DFT results

At the G0W0 from r²SCAN (with r²SCAN's spin-orbit coupling added) level, orthorhombic ZnGeN2 (space group Pna21) shows a calculated minimum direct band gap (G0W0+SOC) of 3.45 eV and a calculated energy difference between the lowest direct and fundamental quasiparticle gaps (G₀W₀ including spin–orbit coupling) of 0.00 eV.